Calculated properties

formula  case  functional  remark  0 K bond dissociation energy [eV]
Sr–S bond in gas-phase SrS  -  r2SCAN-D4//ωB97X-D3(BJ)  not checked against measurements  4.01
loss of OH from Si(OH)3 to give Si(OH)2 in the gas phase  -  CCSD(T)//ωB97X-D3(BJ)  not checked against measurements  3.39
loss of H2O from GaCl(OH2) to give GaCl in the gas phase  -  B2GP-PLYP-D3(BJ)//ωB97X-D3(BJ)  not checked against measurements  0.29
the gas-phase dissociation SH(OiPr) → SH + OiPr  -  CCSD(T)//ωB97X-D3(BJ)  not checked against measurements  2.62
gas-phase dissociation RhCp(CO)(NCMe) → Rh(CO)(NCMe) + Cp  NCMe: acetonitrile  r2SCAN-D4//ωB97X-D3(BJ)  not checked against measurements  3.08
loss of NH3 from BH(NH3) to give BH in the gas phase  -  ωB97M-V//ωB97X-D3(BJ)  not checked against measurements; a ground state's spin is unsure  0.67
gas-phase dissociation CuCp(NMe3) → CuCp + NMe3  -  r2SCAN-D4//ωB97X-D3(BJ)  not checked against measurements  1.79
gas-phase dissociation Fe(CO)4(NCMe) → Fe(CO)3(NCMe) + CO  NCMe: acetonitrile  ωB97M-V//ωB97X-D3(BJ)  not checked against measurements; the double hybrid and the other functionals disagree  0.95
cleavage of the B(NH2)2–Cl bond in gas-phase BCl(NH2)2  -  r2SCAN-D4//ωB97X-D3(BJ)  not checked against measurements  5.16
cleavage of the ReOF–O bond in gas-phase ReO2F  -  CCSD(T)//ωB97X-D3(BJ)  not checked against measurements; some of this molecule's thresholds have a large triples correction  6.96
cleavage of the Mo(CF3)Cl4–Cl bond in gas-phase Mo(CF3)Cl5  -  r2SCAN-D4//ωB97X-D3(BJ)  not checked against measurements  1.78
gas-phase dissociation TMDSO → CH3SiHOSiH(CH3)2 + CH3  parent molecule: 1,1,3,3-tetramethyldisiloxane  r2SCAN-D4//ωB97X-D3(BJ)  not checked against measurements  3.65
loss of NH3 from SiF4(NH3) to give SiF4 in the gas phase  -  ωB97M-V//ωB97X-D3(BJ)  not checked against measurements  0.32
cleavage of the AlCl2–F bond in gas-phase AlFCl2  -  CCSD(T)//ωB97X-D3(BJ)  not checked against measurements  6.66
gas-phase dissociation GeH2(NHMe2) → GeH(NHMe2) + H  -  CCSD(T)//ωB97X-D3(BJ)  not checked against measurements  3.06
the gas-phase dissociation Nb(NtBu)Cl3 → Nb(NtBu)Cl2 + Cl  -  B2GP-PLYP-D3(BJ)//ωB97X-D3(BJ)  not checked against measurements  4.70